[r2SCAN meta-GGA] monoclinic hafnium(IV) oxide, point defect S_O, charge state +2, 3-fold coordinated O site, C1 symmetry: S–O bond length at the defect = 1.713 Å, total spin moment m_spin = 0 μB